{"formula": "tetragonal InAuMg2Te4", "sg": "No. 121", "xc": "an optimally tuned hybrid (PBE-based)", "tuned share of exact exchange at short range [%]": 33.0, "spread of the Wannier function that it's tuned on [Å²]": 7.47}
{"formula": "Cs2MgF4", "sg": "I4/mmm", "xc": "r²SCAN", "density [g/cm³]": 4.72, "energy above competing phases [meV/atom]": 3, "cohesive energy [eV/atom]": 4.28}